Calculations on C24H12B2N4S4 (P-1) with r2SCAN+rVV10 yield a conduction-band effective mass of 3.70 m_0.
With r2SCAN+rVV10, we obtain for Ga2 Na2 S1 Te3 (C2) a conduction-band effective mass of 0.27 m_0.
With r2SCAN, we obtain for Ag2 S3 Si1 (P21/c) a conduction-band effective mass of 0.28 m_0.
With r2SCAN, we obtain for NaGaSi3O8 (P-1) a conduction-band effective mass of 0.51 m_0.
With r2SCAN+U, we obtain for Cs2NaMoF6 (Fm-3m) a conduction-band effective mass of 9.00 m_0.
Calculations on Ir1 O12 Sc6 (R-3) with r2SCAN yield a conduction-band effective mass of 33.00 m_0.
With r2SCAN+rVV10, we obtain for K1 Pa1 Rb2 Se4 (P2/m) a conduction-band effective mass of 8.10 m_0.
Calculations on manganese(II) fluorosulfate (MnS2O6F2) (P-3) with r2SCAN+U+rVV10 yield a conduction-band effective mass of 0.61 m_0.
Calculations on Al2 Mg1 S6 Te1 (C2/c) with r2SCAN yield a conduction-band effective mass of 1.10 m_0.
Calculations on N4 Rb1 Re1 Th1 (P21/m) with r2SCAN yield a conduction-band effective mass of 1.40 m_0.
With r2SCAN, we obtain for As1 Be2 P3 Sn2 (C2) a conduction-band effective mass of 0.36 m_0.
With r2SCAN, we obtain for Bi3ScTi3O12 (Pc) a conduction-band effective mass of 2.90 m_0.
Calculations on Bi2CuF12 (P-1) with r2SCAN+rVV10 yield a conduction-band effective mass of 3.50 m_0.
Calculations on Pt3 Rb2 Te4 (Fmmm) with r2SCAN+rVV10 yield a conduction-band effective mass of 0.50 m_0.
Calculations on C7H8N2O (P21) with r2SCAN+rVV10 yield a conduction-band effective mass of 2.70 m_0.
With r2SCAN, we obtain for As5 Co5 Ta4 (I-4) a conduction-band effective mass of 1.70 m_0.
Calculations on Cu1 Rh1 Se2 (R-3m) with r2SCAN yield a conduction-band effective mass of 0.30 m_0.
Calculations on AlPaTiO6 (P-31c) with r2SCAN yield a conduction-band effective mass of 7.20 m_0.
With r2SCAN+rVV10, we obtain for F10 Sr1 Te2 (C2/c) a conduction-band effective mass of 1.30 m_0.
With r2SCAN+rVV10, we obtain for C9H6EuN3O7 (P-1) a conduction-band effective mass of 14.00 m_0.
Calculations on O12 Ti4 Y3 (Pnma) with r2SCAN+U yield a conduction-band effective mass of 4.50 m_0.
Calculations on Bi2 Ga1 Na1 Rb2 (Ibam) with r2SCAN+rVV10 yield a conduction-band effective mass of 0.11 m_0.
Calculations on NaCaBiBr6 (P-31c) with r2SCAN+rVV10 yield a conduction-band effective mass of 2.50 m_0.
Calculations on Mg2 Ni3 Sb3 V1 (Cc) with r2SCAN yield a conduction-band effective mass of 2.50 m_0.